Computed values

formula  symmetry  functional  remark  ΔE_mix vs. P-6m2 Ca2Cu2AsSb and P-6m2 Ca2Cu2AsBi [meV atom⁻¹]
orthorhombic Ca4Cu4As2BiSb  Imm2  PET-OMat-S (machine-learned potential)  doubtful: the cell and its end members may not have kept one structure  -0.240